Simulation summary

BaHgP (space group P6_3/mmc)
functional: rev-vdW-DF2
electronic density of states near the Fermi level (within about 0.2 eV): 0.826 states/eV per atom

Mg2HfZrIr2Ga2 (space group P-4m2)
functional: r2SCAN
electronic density of states near the Fermi level (within about 0.2 eV): 0.388 states/eV per atom

HfTa2Te6 (space group C2/m), P = 1 GPa
functional: r2SCAN+D3(BJ)
electronic density of states near the Fermi level (within about 0.2 eV): 0.527 states/eV per atom

Pt3FeNi4 (space group Pmm2)
functional: PBEsol
electronic density of states near the Fermi level (within about 0.2 eV): 1.344 states/eV per atom
degree of spin polarisation around EF: -58.42 %
isotropic shear modulus μ (Hill approximation): 89.99 GPa
Hill-averaged Young's modulus: 239.8 GPa
maximum atom-resolved spin moment: 2.902 μB
Poisson's ratio (Voigt–Reuss–Hill average): 0.333

Co2Se (space group Cmcm)
functional: r2SCAN+rVV10
electronic density of states near the Fermi level (within about 0.2 eV): 0.848 states/eV per atom
degree of spin polarisation around EF: -34.81 %
maximum atom-resolved spin moment: 1.716 μB

Ta2MoSi2 (space group P4/mbm)
functional: r2SCAN+SOC
electronic density of states near the Fermi level (within about 0.2 eV): 0.524 states/eV per atom

1T-niobium ditelluride (space group P-3m1), [11-20] axis strained by -2.4%, remaining dimensions unchanged
functional: HSE06+D3(BJ)
electronic density of states near the Fermi level (within about 0.2 eV): 0.492 states/eV per atom
average band velocity magnitude at EF: 5.896 10⁵ m/s
energy difference ΔE with respect to the unstrained lattice: 6.333 meV atom⁻¹
longitudinal stress in uniaxial tension (+) or compression (−): -3.602 GPa

Ti2ZrSe5Te (space group P3m1)
functional: r2SCAN+rVV10
electronic density of states near the Fermi level (within about 0.2 eV): 0.214 states/eV per atom

indium phosphide (InP) (space group Pm-3m)
functional: HSE12s
remark: doubtful: the k-mesh, or the interpolation on it, may be too coarse
electronic density of states near the Fermi level (within about 0.2 eV): 0.541 states/eV per atom

CaLaNi4Ge4 (space group P4/mmm)
functional: optB86b-vdW+SOC
electronic density of states near the Fermi level (within about 0.2 eV): 0.749 states/eV per atom

Cu2Ni3Sn2 (space group Cm), sheared by +4.5% between the [100] and [010] axes
functional: r2SCAN-L
electronic density of states near the Fermi level (within about 0.2 eV): 0.629 states/eV per atom

niobium diboride (NbB2) (space group P6/mmm), in the CrB2 lattice
functional: WC
electronic density of states near the Fermi level (within about 0.2 eV): 0.227 states/eV per atom
average band velocity magnitude at EF: 10.79 10⁵ m/s

BaCa2Al2Ga2 (space group R-3m)
functional: r2SCAN
electronic density of states near the Fermi level (within about 0.2 eV): 0.467 states/eV per atom

NiAu3In (space group I4mm)
functional: LDA
electronic density of states near the Fermi level (within about 0.2 eV): 0.571 states/eV per atom

Hf2CSe MAX phase
functional: HSE03
electronic density of states near the Fermi level (within about 0.2 eV): 0.145 states/eV per atom

HgZr2Mo (space group P4/mmm), on the lattice of MgZr2Mo
functional: revTPSS
electronic density of states near the Fermi level (within about 0.2 eV): 0.823 states/eV per atom
average band velocity magnitude at EF: 3.685 10⁵ m/s